First-principles data

Formula; Symmetry; Case; observed; Theory; Result
triclinic Na2 O6 Os1 Sb1; P-1, no. 2; -; -; r2SCAN; total magnetic moment per atom 0.00 Bohr magnetons per atom
orthorhombic B2 Ni7 P5 Ta7; Amm2, no. 38; compare: mixture; -; LDA against the same mixture; formation energy with respect to competing phases (LDA) 24 meV atom⁻¹
monoclinic Ac1 I6 Li3; C2, no. 5; -; -; r2SCAN+rVV10; "crystal density 4.72 g/cm3; energy relative to the most stable decomposition products 54 meV atom⁻¹; energy of cohesion 3.25 eV/atom"
cubic Lu2 Rh1 Zn1; Fm-3m, no. 225; -; -; PBE; "crystal density 10.74 g/cm3; energy relative to the most stable decomposition products 23 meV atom⁻¹; energy of cohesion 4.41 eV/atom; electronic density of states at the Fermi level N(EF) 0.62 per eV per atom"
hexagonal Al1 Pt1 Sc1; P-6m2, no. 187; -; -; r2SCAN; total magnetic moment per atom 0.00 Bohr magnetons per atom
CsSbOF4; Imma; -; -; r2SCAN; volume per atom 19.2 A^3/atom
NiMo2O7; R-3; -; -; r2SCAN+U; volume per atom 18.0 A^3/atom
hexagonal TaN (tantalum nitride); P-62m, no. 189; -; density 14.36 g/cm³ (hexagonal, theoretical density), cohesive energy 7.8 eV per atom (hexagonal, atomization enthalpy at 298 K, thermochemical cycle); r2SCAN; "crystal density 14.25 g/cm3; energy relative to the most stable decomposition products -108 meV atom⁻¹; energy of cohesion 7.73 eV/atom; electronic density of states at the Fermi level N(EF) 0.082 per eV per atom"
Mn2FeTaO6; R3; -; -; r2SCAN; volume per atom 11.1 A^3/atom
monoclinic I1 La1 N1; C2/m, no. 12; -; -; r2SCAN+rVV10; formation energy -1.58 eV/atom
rhombohedral Ag1 Sc1 Se2; R-3m, no. 166; -; -; r2SCAN+rVV10; volume per atom 21.7 A^3/atom
NbC10F5; Cmmm; -; -; r2SCAN+rVV10; total magnetic moment per atom 0.00 Bohr magnetons per atom